Calculated properties

When a surface O atom (bonded to Hf, and to W of the adsorbate; 1.1 Å above the adsorbate-free surface's top heavy atom) beside intact adsorbed WF6 on clean monoclinic HfO2(001) surface (θ = 0.95 nm⁻²) is calculated with r2SCAN+rVV10 (remark: the surface is metastable, as it has a lower form; at best metastable, as a reacted form is lower; a bond of the surface opens), the bond length O-Hf is 2.44 Å and the bond length O-W (to the adsorbate) is 1.72 Å.
We ran RPBE at r2SCAN's lattice on the O_i–Hf_Y pair in cubic Y2O3 (space group Ia-3) (defect charge -2, C1 point symmetry) and found that its bond length O-Hf (at the defect) is 2.080 Å.